{"formula": "low-temperature Al11Mn4", "xc": "r2SCAN", "modulus of rigidity (G) [GPa]": 79, "elastic modulus [GPa]": 185}
{"formula": "C2221 Y3TaO7(100) on Fd-3m Gd2Sn2O7(110)", "xc": "r2SCAN+rVV10 with HSE06 band edges", "remark": "4f levels left out", "valence band discontinuity ΔEv (positive if higher in the film) [eV]": 0.703, "conduction band discontinuity ΔEc (positive if higher in the film) [eV]": 1.21}
{"formula": "SnSe (010) (Cmcm)/monoclinic Ga2O3 (100) interface", "xc": "r2SCAN+rVV10", "W_sep [J m⁻²]": 0.560, "closest atomic contact across the interface [Å]": 2.95, "potential step due to the interface dipole [eV]": -0.685}
{"formula": "cubic SnTe (110) covered by SiC (110) (F-43m), fit 4", "xc": "r2SCAN+rVV10 with HSE06 band edges", "valence band discontinuity ΔEv (positive if higher in the film) [eV]": -2.01, "conduction band discontinuity ΔEc (positive if higher in the film) [eV]": -0.0397}
{"formula": "F-43m GaP(111)B on Fd-3m C(111)", "xc": "r2SCAN+rVV10", "closest atomic contact across the interface [Å]": 1.86}
{"formula": "tetragonal MgH2 (100)/rhombohedral AgScO2 (01-12) interface", "xc": "r2SCAN+rVV10", "W_sep [J m⁻²]": 1.03, "closest atomic contact across the interface [Å]": 1.76, "potential step due to the interface dipole [eV]": 0.641}
{"formula": "tetragonal PrSF (001)/orthorhombic Ta3N5 (001) interface", "xc": "r2SCAN+rVV10", "W_sep [J m⁻²]": 0.752, "closest atomic contact across the interface [Å]": 2.56, "potential step due to the interface dipole [eV]": 0.370}
{"formula": "rhombohedral NaLuS2 (10-14)/cubic NaCl (100) interface", "xc": "r2SCAN+rVV10", "W_sep [J m⁻²]": 0.777, "closest atomic contact across the interface [Å]": 2.74, "potential step due to the interface dipole [eV]": 0.918}
{"formula": "tetragonal Cu2WS4 (001) covered by tetragonal AlGaAs2 (001) [zincblende (100)]", "xc": "r2SCAN+rVV10 with HSE06 band edges", "valence band discontinuity ΔEv (positive if higher in the film) [eV]": 1.74, "conduction band discontinuity ΔEc (positive if higher in the film) [eV]": 1.19}
{"formula": "Nb (110)–C-terminated Ti3AlC (111) interface", "xc": "r2SCAN+rVV10", "W_sep [J m⁻²]": 5.01, "metal–substrate work of adhesion Wa (not exceeding 2σ_metal) [J m⁻²]": 4.96, "equilibrium contact angle [°]": 0, "interfacial distance [Å]": 1.24}
{"formula": "InSe/MoTeS vdW heterojunction", "xc": "HSE06 with r2SCAN's spin-orbit shift", "calculated bandgap of the bottom layer [eV]": 1.49, "calculated bandgap of the top layer [eV]": 2.39}
{"formula": "Ni(111) on SrSnO3(001) (orthorhombic perovskite structure)", "xc": "r2SCAN+rVV10", "interfacial distance [Å]": 1.29}
{"formula": "cubic Nb (110)/rhombohedral RbNdSe2 (10-14) interface", "xc": "r2SCAN+rVV10 with HSE06 band edges", "remark": "this method failed a lab check: a barrier's change between two metals on one substrate; 4f levels left out", "Ec − EF at the interface [eV]": 0.0918, "EF − Ev at the interface [eV]": 2.42}
{"formula": "C2/m Sc2Si2O7(110) on I-42d AgAlS2(101), fit 2", "xc": "r2SCAN+rVV10", "W_sep [J m⁻²]": 0.993, "closest atomic contact across the interface [Å]": 1.79, "potential step due to the interface dipole [eV]": -0.810}
{"formula": "Fm-3m Pd(111) on R-3 NaBiO3(0001)", "xc": "r2SCAN+rVV10", "closest atomic contact across the interface [Å]": 2.03, "potential step due to the interface dipole [eV]": 1.36}
{"formula": "Pbca HfO2(010) on P63mc CdSe(11-20)", "xc": "r2SCAN+rVV10 with HSE06 band edges", "valence band discontinuity ΔEv (positive if higher in the film) [eV]": -2.46, "conduction band discontinuity ΔEc (positive if higher in the film) [eV]": 2.09}
{"formula": "Hg0.25Cd0.6875Mg0.0625Te/In0.875Al0.125Sb interface, (110) orientation, at the in-plane lattice constant of InSb", "xc": "HSE06 + SOC", "remark": "this method failed a lab check: barrier for electrons", "conduction band discontinuity ΔEc (positive if higher in the second layer) [eV]": -0.140}
{"formula": "P3121 Se(10-10) on R3m BaTiO3(11-20)", "xc": "r2SCAN+rVV10", "W_sep [J m⁻²]": 0.372, "closest atomic contact across the interface [Å]": 2.67, "potential step due to the interface dipole [eV]": 0.0961}
{"formula": "tetragonal K2MgH4 (001)/cubic Lu2O3 (110) interface", "xc": "r2SCAN+rVV10", "W_sep [J m⁻²]": 0.655, "closest atomic contact across the interface [Å]": 2.21, "potential step due to the interface dipole [eV]": -0.903}
{"formula": "cubic PrMg (110)/4H SiC (11-20) interface", "xc": "r2SCAN+rVV10", "closest atomic contact across the interface [Å]": 2.23, "potential step due to the interface dipole [eV]": -1.73}
{"formula": "Fm-3m ThGe(100) on Fm-3m Cu(111)", "xc": "r2SCAN+rVV10", "W_sep [J m⁻²]": 2.47, "closest atomic contact across the interface [Å]": 2.46, "V_CPD [eV]": -1.10}
{"formula": "rhombohedral KBrO3 (11-20) covered by rhombohedral Cs2O (0001)", "xc": "r2SCAN+rVV10 with HSE06 band edges", "valence band discontinuity ΔEv (positive if higher in the film) [eV]": 4.02, "conduction band discontinuity ΔEc (positive if higher in the film) [eV]": 1.50}
{"formula": "cubic InSb (110) covered by tetragonal NiF2 (110)", "xc": "r2SCAN+rVV10 with HSE06 band edges", "valence band discontinuity ΔEv (positive if higher in the film) [eV]": -3.51, "conduction band discontinuity ΔEc (positive if higher in the film) [eV]": 2.39}
{"formula": "Fm-3m HfN(100) on P-3m1 Ag2BaS2(0001)", "xc": "r2SCAN+rVV10", "remark": "this method failed a lab check: work of separation", "W_sep [J m⁻²]": 1.06}
{"formula": "tetragonal HfO2 (001) covered by orthorhombic FeP2 (101)", "xc": "r2SCAN+rVV10 with HSE06 band edges", "valence band discontinuity ΔEv (positive if higher in the film) [eV]": 3.56, "conduction band discontinuity ΔEc (positive if higher in the film) [eV]": -1.13}
{"formula": "tetragonal SnO2 (101) covered by SiO2 (101) (I-42d), fit 2", "xc": "r2SCAN+rVV10 with HSE06 band edges", "valence band discontinuity ΔEv (positive if higher in the film) [eV]": -0.685, "conduction band discontinuity ΔEc (positive if higher in the film) [eV]": 4.29}
{"formula": "cubic CaO (100)/cubic BN (110) interface", "xc": "r2SCAN+rVV10", "W_sep [J m⁻²]": 0.417, "closest atomic contact across the interface [Å]": 2.88, "potential step due to the interface dipole [eV]": -0.296}
{"formula": "AlOCl on MoS2", "xc": "r2SCAN+rVV10", "adhesion energy [meV/Å^2]": 13.2, "interlayer distance [Å]": 3.38, "interface dipole barrier [eV]": -0.0808}
{"formula": "cubic Ni (100)/monoclinic Pd7Se2 (001) interface", "xc": "r2SCAN+rVV10", "W_sep [J m⁻²]": 3.32, "closest atomic contact across the interface [Å]": 2.35, "V_CPD [eV]": 0.0886}
{"formula": "trigonal La2O3 (0001) covered by cubic AlAs (111)A", "xc": "r2SCAN+rVV10 with HSE06 band edges", "valence band discontinuity ΔEv (positive if higher in the film) [eV]": 3.26, "conduction band discontinuity ΔEc (positive if higher in the film) [eV]": -0.0353}
{"formula": "cubic LaMg3 (110)/orthorhombic YAlO3 (001) interface", "xc": "r2SCAN+rVV10", "closest atomic contact across the interface [Å]": 2.10, "potential step due to the interface dipole [eV]": 0.540}
{"formula": "cubic ScNiSb (100)/cubic InP (100) interface, fit 2", "xc": "r2SCAN+rVV10", "W_sep [J m⁻²]": 2.37, "closest atomic contact across the interface [Å]": 2.22, "potential step due to the interface dipole [eV]": -0.384}